rev-vdW-DF2 predicts that Co(PF₃)₄ surface species on a CoSi₂(111) slab with silicon termination (remark: the surface itself rearranges) has a net Bader charge of the adsorbate of -0.33 e, a work function shift on adsorption at 1 adsorbate per 1.49 nm² of 0.13 eV and a highest harmonic vibrational frequency of the adsorbate of 869 cm⁻¹.

PBEsol + Boltzmann transport with a constant mean free path predicts that HfBe2 [P6/mmm] (r2SCAN structure) (remark: the same calculation in r2SCAN missed its lab check; the lattice has imaginary phonons at 295 K in one or more functionals) has a 295 K Hall concentration (unsigned, from the mean Hall coefficient) of 4.50 ×10²² cm⁻³ and a μ_H(295 K) per nm of mean free path of 1.51 cm2/V·s.